First-principles data

crystal	case	functional	isotropic ¹³C hyperfine coupling a [MHz]	axial ¹³C hyperfine coupling b (A∥ = a + 2b) [MHz]	net spin on the atom (in its Voronoi cell) [electrons]	net s spin on the atom (in its PAW sphere) [electrons]	net p spin on the atom (in its PAW sphere) [electrons]
4H-silicon carbide	F-P pair (F_C–P_Si), 4H polytype, charge +1, spin 1/2, on the hexagonal site of Si and the quasi-cubic site of C, about C1 symmetry, nucleus: C with 1 P at 1.87 Å and 3 Si at 1.88 to 1.91 Å, 4.88 Å from the atom with the most spin	HSE06	30.7	2.30	0.029	0.004	0.012